Calculated properties

perovskite YScO3(001) grown on orthorhombic BaTiO3(010) was studied in r2SCAN+rVV10 with HSE06 band edges, where its VBO (YScO3 − BaTiO3) equals 0.517 eV and its CBO (YScO3 − BaTiO3) equals 3.30 eV.
cubic GaAs(111)A grown on rhombohedral InSe(0001), lattice match 2 was studied in r2SCAN+rVV10 with HSE06 band edges, where its VBO (GaAs − InSe) equals 1.30 eV and its CBO (GaAs − InSe) equals 1.49 eV.
Within r2SCAN+rVV10 with HSE06 band edges, cubic CdTe(111)B grown on hexagonal LaBr3(10-10) is found to have a VBO (CdTe − LaBr3) of 2.38 eV and a CBO (CdTe − LaBr3) of -0.731 eV.
Within r2SCAN+rVV10 with HSE06 band edges, monoclinic Al2O3(100) grown on rhombohedral LiRhO2(10-14) is found to have a VBO (Al2O3 − LiRhO2) of -1.93 eV and a CBO (Al2O3 − LiRhO2) of 1.32 eV.
Fm-3m SrF2(111) on C2/m Y2Si2O7(110) was studied in r2SCAN+rVV10 with HSE06 band edges, where its VBO (SrF2 − Y2Si2O7) equals -2.51 eV and its CBO (SrF2 − Y2Si2O7) equals -0.0549 eV.
Within r2SCAN+rVV10 with HSE06 band edges, cubic ZnSe(110) grown on rhombohedral KErS2(10-14) (remark: 4f levels left out) is found to have a VBO (ZnSe − KErS2) of 0.368 eV and a CBO (ZnSe − KErS2) of -0.490 eV.
Within r2SCAN+rVV10 with HSE06 band edges, cubic ZrO2(111) grown on TiO2(100) (P4_2/mnm) is found to have a VBO (ZrO2 − TiO2) of -0.348 eV and a CBO (ZrO2 − TiO2) of 1.27 eV.
rhombohedral NaYS2(0001) grown on rhombohedral RbLuSe2(0001) was studied in r2SCAN+rVV10 with HSE06 band edges, where its VBO (NaYS2 − RbLuSe2) equals -1.08 eV and its CBO (NaYS2 − RbLuSe2) equals -0.552 eV.
Within r2SCAN+rVV10 with HSE06 band edges, cubic ScPdSb(100) grown on tetragonal LaOBr(001) is found to have a VBO (ScPdSb − LaOBr) of 4.20 eV and a CBO (ScPdSb − LaOBr) of -0.423 eV.
Within r2SCAN+rVV10 with HSE06 band edges, ferroelectric orthorhombic HfO2(210) grown on rhombohedral RbHoSe2(10-14) (remark: 4f levels left out) is found to have a VBO (HfO2 − RbHoSe2) of -2.53 eV and a CBO (HfO2 − RbHoSe2) of 0.942 eV.
Within r2SCAN+rVV10 with HSE06 band edges, rhombohedral Sr2NI(10-14) grown on orthorhombic BaSi2O5(100) is found to have a VBO (Sr2NI − BaSi2O5) of 3.67 eV and a CBO (Sr2NI − BaSi2O5) of -0.216 eV.
Within r2SCAN+rVV10 with HSE06 band edges, cubic SrF2(111) grown on rhombohedral KPrS2(0001) (remark: 4f levels left out) is found to have a VBO (SrF2 − KPrS2) of -4.98 eV and a CBO (SrF2 − KPrS2) of 1.02 eV.
Pna21 MgSiN2(010) on P4/mmm Ca3BN3(110) was studied in r2SCAN+rVV10 with HSE06 band edges, where its VBO (MgSiN2 − Ca3BN3) equals -1.45 eV and its CBO (MgSiN2 − Ca3BN3) equals 2.85 eV.
hexagonal MoTe2(0001) grown on orthorhombic MoO3(100) was studied in r2SCAN+rVV10 with HSE06 band edges, where its VBO (MoTe2 − MoO3) equals 2.81 eV and its CBO (MoTe2 − MoO3) equals 0.811 eV.
Within r2SCAN+rVV10 with HSE06 band edges, cubic CuI(110) grown on orthorhombic PbZrO3(100), lattice match 2 is found to have a VBO (CuI − PbZrO3) of 0.718 eV and a CBO (CuI − PbZrO3) of -0.260 eV.
Within r2SCAN+rVV10 with HSE06 band edges, α-Cr2O3(01-12) grown on rhombohedral Al2O3(01-12), lattice match 2 is found to have a VBO (Cr2O3 − Al2O3) of 1.16 eV and a CBO (Cr2O3 − Al2O3) of -2.50 eV.
Within r2SCAN+rVV10 with HSE06 band edges, cubic CsF(100) grown on rhombohedral RbErS2(0001) (remark: 4f levels left out) is found to have a VBO (CsF − RbErS2) of -3.02 eV and a CBO (CsF − RbErS2) of 1.17 eV.
Within r2SCAN+rVV10 with HSE06 band edges, P63mc CdBr2(0001) [4H polytype] on F-43m InP(111)B is found to have a VBO (CdBr2 − InP) of -3.13 eV and a CBO (CdBr2 − InP) of -0.628 eV.
cubic CuBr(100) grown on hexagonal ZnS(10-10) [4H polytype] was studied in r2SCAN+rVV10 with HSE06 band edges, where its VBO (CuBr − ZnS) equals 1.08 eV and its CBO (CuBr − ZnS) equals -0.170 eV.
sillenite Bi12SiO20(100) grown on cubic KBr(100) was studied in r2SCAN+rVV10 with HSE06 band edges, where its VBO (Bi12SiO20 − KBr) equals 0.0283 eV and its CBO (Bi12SiO20 − KBr) equals -2.12 eV.
cubic SrO(100) grown on sillenite Bi12GeO20(100) was studied in r2SCAN+rVV10 with HSE06 band edges, where its VBO (SrO − Bi12GeO20) equals 0.341 eV and its CBO (SrO − Bi12GeO20) equals 1.74 eV.
Within r2SCAN+rVV10 with HSE06 band edges, tetragonal CuGaSe2(110) grown on orthorhombic LaGaO3(100) is found to have a VBO (CuGaSe2 − LaGaO3) of 3.23 eV and a CBO (CuGaSe2 − LaGaO3) of -0.908 eV.
Within r2SCAN+rVV10 with HSE06 band edges, fluorite CaF2(110) grown on tetragonal ZnSnP2(110) is found to have a VBO (CaF2 − ZnSnP2) of -5.12 eV and a CBO (CaF2 − ZnSnP2) of 2.66 eV.
Within r2SCAN+rVV10 with HSE06 band edges, tetragonal MgF2(100) grown on chalcopyrite AgInTe2(110) is found to have a VBO (MgF2 − AgInTe2) of -5.81 eV and a CBO (MgF2 − AgInTe2) of 3.03 eV.